First-principles data

monoclinic HfO2 (P21/c), C on O's site next to W on Hf's site, charge -2, spin 1, on the O site with 4 Hf at a mean 2.20 Å, about C1 symmetry, nucleus: Hf with 7 O at 2.02 to 2.31 Å, 3.29 Å from the atom with the most spin
functional: hybrid DFT (HSE06)
remark: hardly checked against measurements for such a metal; the isotropic part lacks core polarization
principal component of A(¹⁷⁷Hf) with the smallest absolute value: 6.77 MHz
intermediate-magnitude principal value of the ¹⁷⁷Hf hyperfine tensor: 6.91 MHz
¹⁷⁷Hf HFC principal value Aii (greatest in magnitude): 7.35 MHz